DFT results

AlCu$_{2}$InO$_{4}$ (space group C2/m), -1% [100] uniaxial strain | DFT-PBEsol | m$_{e}$*: 0.54 m0
NbSe$_{8}$W$_{3}$ (space group P$\bar{6}$m2) | PBE+D3(BJ) | ΔE$_{f}$: -0.63 eV atom⁻¹